First-principles data

AM05 predicts that CdSe (cadmium selenide) in P3$_1$21, trigonal has a computed E$_g$ of 0.00 eV. Experiment gives CdSe (phase not stated) a band gap of 1.8 eV (bulk value).
MACE-MPA-0 (machine-learned potential) gives Ga$_2$Zn$_2$Sr in P4/nmm, tetragonal a cell volume per atom of 20.9 Å³ per atom.
DFT (r2SCAN) gives Ru$_5$Nb$_4$Ta in P2/m, monoclinic (at 5 GPa) a length of lattice vector a of 6.902 Å, a unit cell dimension b of 3.049 Å, a unit-cell parameter c of 7.415 Å, a crystal density of 11.33 g cm⁻³, an average nearest-neighbor distance of 2.626 Å and a min. Ta–1NN distance of 2.619 Å.
EAM (force field) predicts that TiAl7 in Fm-3m (remark: without LO-TO splitting) has a top zone-centre optical mode of 397 cm-1.
hybrid DFT (HSE06) predicts that CeNF in R$\bar{3}$m, rhombohedral (+3.6% shear strain between [1-100] and [0001]) has an average nearest-neighbor distance of 2.311 Å, a min. F–1NN distance of 2.496 Å and a longest F–X distance (X = first-shell neighbor) of 2.850 Å.
DFT (PBEsol) predicts that Cs$_2$ReF$_6$ (cesium hexafluororhenate(IV)) in P$\bar{3}$m1, trigonal has a modulus of rigidity (Hill average) of 11.11 GPa, a Young's modulus E in the Hill approximation of 28.85 GPa, a C$_{11}$ of 43.67 GPa, a C$_{12}$ of 18.35 GPa, a C$_{13}$ of 15.79 GPa and a C$_{33}$ of 31.33 GPa.
evGW0@r2SCAN predicts that HgRb$_2$Se$_2$ in C2/m, monoclinic has a computed smallest direct gap of 3.463 eV.
GLLB-SC predicts that Mg$_5$CaSe$_6$ in C2/m, monoclinic (+1.6% biaxial strain in the (100) plane, other dimensions held) has an electron effective mass of 0.39 m0.